Calculated properties

According to SG4, BaAuH3 (space group R3m) has a bulk modulus of 29 GPa.

According to DFT (PBEsol), NbMo (space group Fd-3m) has a bulk modulus of 233 GPa.

According to PET-OMat-S (machine-learned potential), Al6C3Te2S (space group C2) has a bulk modulus of 91 GPa.

At the PET-OMAD-S (machine-learned potential) level, La2S2Se (space group Immm) shows a bulk modulus of 36 GPa.

At the DFT (PBEsol) level, Ge4SnC3 (space group P3m1) shows a bulk modulus of 111 GPa.

According to DFT (PBEsol), Ti3RhMnCo (space group I4/mmm) has a bulk modulus of 201 GPa.

At the PET-OMat-S (machine-learned potential) level, CuPdAu7 (space group P312) shows a bulk modulus of 139 GPa.

At the PET-OMat-S (machine-learned potential) level, Ca4Cd4SiGe3 (space group I4mm) shows a bulk modulus of 47 GPa.